DFT results

| Formula | Space group | Case | Method | Result | expt. |
|---|---|---|---|---|---|
| InGa3Te4 | P3m1 | - | PET-OMAD-S+D3(BJ) (machine-learned potential) | cell volume per atom 29.0 Å3/atom | - |
| monoclinic Ni3Sn4 | C2/m | at p = 6 GPa | LAK | computed energy gap 0.00 eV | Ni3Sn4 (C2/m) at ambient pressure: band gap 0 eV (metallic, no gap) |